## Nb2Se9 [P-1], Se vacancy, site 2i at 0.23 0.43 0.09
HSE06 results
remark: further charges may be stable; From another starting structure this defect rearranged the whole cell, so a lower form exists, its energies are upper limits, and its levels may be wrong
transition level above valence band (+1/0): 0.41 eV
transition level below conduction band (+1/0): 1.07 eV
transition level above valence band (0/-2): 1.20 eV
transition level below conduction band (0/-2): 0.28 eV

## Ca<sub>3</sub>MgO<sub>4</sub> [Cmmm, No. 65], substitutional La impurity at the Ca site (LaCa), site 2a at 0 0 0, in the growth that favours it most
r2SCAN with HSE06 band edges results
remark: further charges may be stable
formation energy with Fermi level in mid gap: -0.57 eV